formula; space group; functional; electronic DOS in a window of about ±0.4 eV centered on the Fermi energy [states/eV per atom]
CSi3; R3m; rev-vdW-DF2; 0.178